Simulation summary

According to scalar-relativistic MP2, the Nb + Bi system (two neutral atoms in free space) (lowest electronic state found, relative to the separate atoms) (remark: not checked against measurements) has an interaction energy (0.5 Å apart) of 3920.5 eV, an interaction energy (0.6 Å apart) of 2174.7 eV, an interaction energy (0.7 Å apart) of 1276.5 eV, an interaction energy (0.8 Å apart) of 764.1 eV, an interaction energy (0.9 Å apart) of 470.4 eV and an interaction energy (1 Å apart) of 300.0 eV.